Calculated properties

intermetallic ScPt5Zn4 (space group P4/mmm), (110) surface, 6.1 Å film
functional: r²SCAN+SOC
remark: doubtful
density of states within about 0.2 eV of the Fermi level: 0.380 states/eV per atom

In2Sb2Se3Te3 (space group P1)
functional: rVV10
density of states within about 0.2 eV of the Fermi level: 0.280 states/eV per atom

intermetallic Ti5MnRh4 (space group P4/mmm)
functional: GGA-PBEsol
density of states within about 0.2 eV of the Fermi level: 0.749 states/eV per atom

intermetallic Y2ScZn (space group P4mm), (110) surface, 12.1 Å film
functional: r²SCAN-L
density of states within about 0.2 eV of the Fermi level: 1.535 states/eV per atom

Hf3Mn2Pd (space group P4/mmm)
functional: HSE
density of states within about 0.2 eV of the Fermi level: 0.168 states/eV per atom

intermetallic Ru2Co2NiAl5 (space group R-3m), (11-20) surface, 4.1 Å film
functional: r²SCAN
density of states within about 0.2 eV of the Fermi level: 0.658 states/eV per atom
spin polarisation near the Fermi level: -19.67 %
largest spin moment on one atom: 1.653 μB

intermetallic Co2Pt3Ni4 (space group C2/m), (100) surface, 10.4 Å film
functional: HISS
density of states within about 0.2 eV of the Fermi level: 0.269 states/eV per atom
spin polarisation near the Fermi level: -20.56 %

intermetallic PtAu3 (space group R-3m), (11-20) surface, 5.7 Å film
functional: r²SCAN+SOC
density of states within about 0.2 eV of the Fermi level: 0.532 states/eV per atom

intermetallic ZrPd2Ag (space group P4/mmm), (110) surface, 9.7 Å film
functional: HSE
density of states within about 0.2 eV of the Fermi level: 0.318 states/eV per atom

intermetallic ScPtIn2 (space group Cmcm), (001) surface, 11.4 Å film
functional: HSEsol
density of states within about 0.2 eV of the Fermi level: 0.443 states/eV per atom

W2ReS4Se2 (space group Cm)
functional: LDA
density of states within about 0.2 eV of the Fermi level: 0.521 states/eV per atom

L10 VRh, (101) surface, 6.5 Å film
functional: GGA-PBEsol
density of states within about 0.2 eV of the Fermi level: 1.264 states/eV per atom

intermetallic Ta3Mo, (100)-oriented slab, about 9 Å thick ({110} on the underlying cubic axes), with Cr for the outermost Mo
functional: GGA-PBEsol
density of states within about 0.2 eV of the Fermi level: 1.079 states/eV per atom

V (space group Fd-3m), (001) surface, 4.6 Å film
functional: GGA-PBEsol
density of states within about 0.2 eV of the Fermi level: 1.516 states/eV per atom

Ti4AgAl5 (space group P4/mmm), (110) surface, 8.0 Å film
functional: HSE
density of states within about 0.2 eV of the Fermi level: 0.591 states/eV per atom

intermetallic TaPt4 (space group I4/m), (101) surface, 13.3 Å film
functional: LDA
density of states within about 0.2 eV of the Fermi level: 0.848 states/eV per atom